Simulation summary

Al6CuLi3Ni2Y6 (P-6)
functional: optPBE-vdW
remark: doubtful: it includes the strain energy of another functional's geometry
enthalpy of mixing ΔH_mix from the P-62m end members Y3NiCu2Al3 and Y3NiLi2Al3: 3.923 meV per atom

Ga7AlAs7Sb (R3m), neutral Sb-on-As antisite (site 3 of 7), 48-atom cell
functional: DFT-HSE06
calculated largest E_g near the Fermi energy: 0.546 eV
calculated ε(lowest unoccupied) − ε(highest occupied): 0.546 eV

Cd2F5K(100) slab (Immm), 7.0 Å slab
functional: HISS
calculated band-gap energy: 6.37 eV

Bi3S18SbSi6 (P3)
functional: DFT-HSE06
average volume per atom: 27.1 A^3/atom

Ta5NbC6 (P-3m1), neutral B interstitial, 48-atom cell, from the pure elements
functional: BLYP
remark: doubtful: it includes the strain energy of another functional's geometry
formation enthalpy: 4.18 eV

Rb2ZrCl2I4 (C2/m), (001) surface, 19.2 Å film
functional: DFT-PBEsol
VBM depth below vacuum: 5.53 eV

Bi2FeInO6 (R3), neutral missing Bi atom (v(Bi)) (site 1 of 2), 30-site supercell
functional: DFT-r2SCAN
average outward displacement of the defect's nearest neighbors: 0.237 angstrom
greatest distance moved by any host atom: 0.297 angstrom

Sc2ZrIn (I4/mmm), (100) surface, 13.1 Å film
functional: vdW-DF-cx
average DOS within approximately ±0.2 eV of the Fermi level: 1.618 states/eV per atom

ordered Hf0.8Ti0.2N(100) slab (I4/m), 7.0 Å slab
functional: DFT-r2SCAN
surface energy γ: 2.15 J/m2

Nb4Si3W(100) slab (I4/mcm), 9.9 Å slab
functional: DFT-HSE06
calculated band-gap energy: 0.00 eV

GdO4Sr2 (Pbam)
functional: DFT-r2SCAN
average volume per atom: 16.1 A^3/atom

HfS2Se4Sn2 (C2/m), isolated sheet, 2 monolayers
functional: HLE17
VBM depth below vacuum: 7.45 eV

Nb3Ru5Co2Ag2 (Pm), neutral Ag-on-Ru antisite (next to 2 Co, 4 Nb and 6 Ru), 24-atom cell
functional: DFT-r2SCAN
average DOS within approximately ±0.4 eV of the Fermi level: 0.654 states/eV per atom
spin polarization P close to the Fermi level: -19.91 %
net spin magnetisation per cell: 6.124 Bohr magnetons
maximum atom-resolved spin moment: 1.722 Bohr magnetons

MoS8SnZr2 (C2/m)
functional: DFT-r2SCAN
unit cell dimension a: 12.16 angstrom
unit-cell edge length b: 7.340 angstrom
c-axis length: 7.367 angstrom

Al5Rh4Ta(110) slab (P4/mmm), 8.3 Å slab
functional: DFT-r2SCAN
surface energy γ: 2.08 J/m2

B4MoTi (P6/mmm), substitutional C impurity at the B site (C(B)), substituted fraction x = 1/16
functional: DFT-r2SCAN
substitution energy E_sub: 2.17 eV